We ran PBEsol+SOC on NaSnBi [No. 186] (keeping the NaSnSb lattice) and found that its density of states within about 0.2 eV of the Fermi level is 0.193 states/eV per atom.
When MgCu7S5Se3 [P3m1] (+0.5% biaxial strain in the (0001) plane) is calculated with hybrid DFT (HSE06), the density of states within about 0.4 eV of the Fermi level is 0.610 states/eV per atom.
We ran DFT (r2SCAN) on TiCo$_{6}$Ge$_{6}$ [No. 191] (under uniaxial strain of -1% in the [11$\bar{2}$0] direction) and found that its density of states within about 0.4 eV of the Fermi level is 0.639 states/eV per atom, its energy relative to the unstrained cell is 1.230 meV/atom and its uniaxial stress, positive in tension is -2.825 GPa.
When La$_{4}$SnPbO$_{10}$ [No. 10] is calculated with hybrid DFT (HSE06), the theoretical smallest direct gap is 2.848 eV and the hole mass (harmonic mean over directions) is 1.754 m_e.